Task: estimate the r2SCAN meta-GGA result for rhombohedral B4 Hf2 N1 Ti1 (R-3m).
Answer: bulk modulus B_0 262 GPa

Task: estimate the DFT (PBEsol) result for monoclinic Co1 Ni3 Si8 (C2/m).
Answer: resistivity of a square wire of width 8 nm at 300 K 38.1 μΩ cm

Task: estimate the r2SCAN+rVV10 result for trigonal O1 Sn1 (P31c).
Answer: modulus of rigidity 18 GPa and modulus of elasticity in tension 44 GPa

Task: estimate the r2SCAN meta-GGA result for rhombohedral Ba1 F6 Hf1 (R-3).
Answer: density ρ 6.02 g/cc, E_compound − E_competing phases 29 meV per atom and cohesive energy 5.87 eV per atom

Q: What does DFT (PBEsol) give for the (210) facet of monoclinic B3 Ni12 P1 (Pm) (without spin polarization)?
A: The surface energy σ is 2.61 J m⁻².

Task: estimate the r2SCAN meta-GGA result for tetragonal Cs1 In1 Te2 (I4/mcm).
Answer: ion-clamped dielectric constant (r²SCAN) 6.05

Task: estimate the r2SCAN meta-GGA result for triclinic Co3 Cu1 O7 (P-1).
Answer: bulk modulus B_0 223 GPa

Task: estimate the r2SCAN meta-GGA result for the (211) facet of cubic pyrochlore Y2Ge2O7.
Answer: surface energy σ 1.81 J m⁻²

Q: What does DFT (PBEsol) give for cubic Al8 Ir7 Os1 (Pm-3m)?
A: The calculated band gap is 0.00 eV.

Task: estimate the r2SCAN meta-GGA result for the (310) facet of cubic C1 Li1 Sc3 (Pm-3m).
Answer: work function φ 2.94 eV

Q: What does r2SCAN+U give for monoclinic O12 Si1 W4 (C2/c) (temperature: 300)?
A: The four-phonon contribution to the total scattering rate of heat-carrying phonons at 300 K (BTE, r2SCAN+U) is 37.3 % and the Λ_50 (r2SCAN+U phonon BTE, 300 K) is 1.7 nm.

Task: estimate the Boltzmann equation in the hybrid HSE06 result for MgS (F-43m) (temperature: 300).
Answer: average lattice thermal conductivity at 300 K from the Boltzmann transport equation (HSE06) 42.27 W/mK, κ_L along the lowest-κ direction at 300 K (HSE06, BTE) 42.27 W/mK, ratio of maximum to minimum directional lattice thermal conductivity at 300 K from the Boltzmann transport equation with HSE06 1.00, avg. phonon linewidth/frequency (300 K, BTE, HSE06) 0.64 % and off-diagonal fraction κ_OD/κ_L at 300 K from phonon Boltzmann transport at the HSE06 level 0.45 %

Q: What does r2SCAN+U give for the (100) facet of orthorhombic Ag3 Bi2 Na1 Ni4 O24 V6 (I2_12_12_1) (remark: may be polar)?
A: The surface energy σ is 0.85 J m⁻².

Q: What does r2SCAN meta-GGA give for orthorhombic Bi2 F12 Rb3 Sb1 (Pna2_1)?
A: The density ρ is 5.60 g/cc, the E_compound − E_competing phases is 27 meV per atom and the cohesive energy is 3.85 eV per atom.

Task: estimate the r2SCAN+rVV10 result for KAlTe2 (I4/mcm).
Answer: E_form -0.95 eV per atom

Task: estimate the linear response in r2SCAN result for cubic Al1 Ir1 Nb6 (Pm-3).
Answer: λ_e-ph 0.66

Q: What does phonons alone in r2SCAN, at 300 K give for tetragonal Ni5 Si1 Te2 (I4/mmm)?
A: The mean free path of conduction electrons at 300 K with the r2SCAN meta-GGA is 5.2 nm.

Task: estimate the r2SCAN meta-GGA result for the (120) facet of orthorhombic Al1 Fe1 N2 (Pna2_1).
Answer: surface energy σ 1.94 J m⁻²

Task: estimate the r2SCAN meta-GGA result for tetragonal Al2 As1 Ca1 Ir2 O6 Sb1 Sr3 (P4mm).
Answer: volume per atom 15.2 Å³/atom

Q: What does HSE06 hybrid DFT give for SrSiO3 (Pm-3m) (temperature: 300)?
A: The lattice thermal cond. κ_latt ∥ c (T = 300 K, HSE06, Boltzmann eq.) is 17.32 W/mK.

Task: estimate the r2SCAN meta-GGA result for tetragonal B2 Ca1 Co2 (I4/mmm).
Answer: density ρ 4.83 g/cc, cohesive energy 5.11 eV per atom and DOS at the Fermi level 0.158 per eV per atom

Task: estimate the HSE06 hybrid DFT result for orthorhombic F2 O4 Zn5 (Amm2).
Answer: calculated band gap 2.89 eV

Task: estimate the r2SCAN meta-GGA result for the (012) facet of orthorhombic B4 Mg1 Ti1 (Pmmm).
Answer: work function φ 4.47 eV

Q: What does DFT (PBEsol) give for the (0001) facet of trigonal As2 Ba2 Cl1 La1 (P-3m1)?
A: The ionization potential (IP) is 3.65 eV.